DFT results

When polar orthorhombic (Pca21) ZrO2 with Y on 3.12% of the cation sites and Ta on 3.12% of the cation sites (stress-free, one quasi-random Zr30YTaO64 cell, single domain, axis 1 the long one and 3 along the polarization as counted from fluorite) is calculated with DFT-PBEsol (remark: not checked against measurements), the d33 piezoelectric coefficient is -2.6 pm/V, the d31 piezoelectric coefficient is -2.6 pm/V, the d32 piezoelectric coefficient is -2.9 pm/V, the d15 piezoelectric coefficient is -3.1 pm/V, the d24 piezoelectric coefficient is 9.8 pm/V and the clamped-film piezoelectric coefficient d33,f along c is -4.39 pm/V.